Computed values

aniline adsorbed on fluorinated bixbyite Y2O3(111), with 3.1 bridging F per nm², coverage 0.52 per nm², intact by r2SCAN+rVV10 → surface preparation energy (distortion to the adsorption geometry) 0.17 eV, ΔE_def of the adsorbate 0.02 eV, adsorbate-surface interaction energy relative to the deformed fragments -1.97 eV, nonlocal dispersion contribution to the adsorption energy -0.48 eV
SiMe3(NMe2) adsorbed on Ge(100)-(2×1), with one Cl on each dimer atom, coverage 0.78 per nm², intact by r2SCAN+rVV10 → surface preparation energy (distortion to the adsorption geometry) 0.01 eV, ΔE_def of the adsorbate 0.01 eV, adsorbate-surface interaction energy relative to the deformed fragments -0.52 eV, nonlocal dispersion contribution to the adsorption energy -0.31 eV
tricarbonyl(1,3-cyclohexadiene)ruthenium adsorbed on bare Mo(110), coverage 0.89 per nm², intact by r2SCAN+rVV10 → surface preparation energy (distortion to the adsorption geometry) 0.79 eV, ΔE_def of the adsorbate 4.76 eV, adsorbate-surface interaction energy relative to the deformed fragments -11.18 eV, nonlocal dispersion contribution to the adsorption energy -1.07 eV
SiMe3(NMe2) adsorbed on bare monoclinic HfO2(001), coverage 0.95 per nm², intact by r2SCAN+rVV10 (remark: the surface is metastable, as it has a lower form; a bond of the surface opens) → surface preparation energy (distortion to the adsorption geometry) 0.58 eV, ΔE_def of the adsorbate 0.45 eV, adsorbate-surface interaction energy relative to the deformed fragments -2.59 eV, nonlocal dispersion contribution to the adsorption energy -0.58 eV
SiMe3(OEt) adsorbed on bare Co(0001), coverage 0.68 per nm², intact by r2SCAN+rVV10 → surface preparation energy (distortion to the adsorption geometry) 0.14 eV, ΔE_def of the adsorbate 0.13 eV, adsorbate-surface interaction energy relative to the deformed fragments -1.19 eV, nonlocal dispersion contribution to the adsorption energy -0.61 eV
SF6 adsorbate on a clean amorphous InGaZnO4 substrate, coverage 0.86 per nm², intact by r2SCAN+rVV10 (remark: one small patch, and a learned potential made the glass) → surface preparation energy (distortion to the adsorption geometry) 0.01 eV, ΔE_def of the adsorbate 0.04 eV, adsorbate-surface interaction energy relative to the deformed fragments -0.54 eV, nonlocal dispersion contribution to the adsorption energy -0.26 eV
H2 on clean anatase TiO2(101), coverage 0.86 per nm², intact by r2SCAN+rVV10 → surface preparation energy (distortion to the adsorption geometry) 0.01 eV, ΔE_def of the adsorbate 0.00 eV, adsorbate-surface interaction energy relative to the deformed fragments -0.17 eV, nonlocal dispersion contribution to the adsorption energy -0.05 eV, change in zero-point energy upon adsorption 0.09 eV, largest harmonic wavenumber of the adsorbed species 4319 cm-1
Ta(NMe2)5 adsorbed on a free monolayer of MoS2, coverage 0.72 per nm², intact by r2SCAN+rVV10 → surface preparation energy (distortion to the adsorption geometry) 0.00 eV, ΔE_def of the adsorbate 0.05 eV, adsorbate-surface interaction energy relative to the deformed fragments -0.84 eV, nonlocal dispersion contribution to the adsorption energy -0.68 eV